{"compound": "CF₃CO adsorbed on the Ru (0001) facet", "method": "r2SCAN+rVV10//rev-vdW-DF2", "remark": "the same calculation in rev-vdW-DF2 missed its lab check", "formation energy referenced to gas-phase H₂O, CH₄, HF and H₂ [eV]": 3.62}